Q: What does rev-vdW-DF2 give for Ge₂InGaTe₅ (P3m1) (+2.25% (0001) biaxial strain)?
A: The cell length a is 4.289 Å, the unit-cell parameter c is 16.24 Å, the mass density is 6.212 g cm⁻³, the mean nearest-neighbour (NN) spacing is 2.913 Å, the minimum first-shell coordination distance d_min of Ga is 2.793 Å and the longest Ga bond length in the first coordination shell is 2.793 Å.

Q: What does PBE give for vanadium cobalt germanide (V₆Co₁₆Ge₇) (Fm3̄m)?
A: The cell length a is 11.18 Å.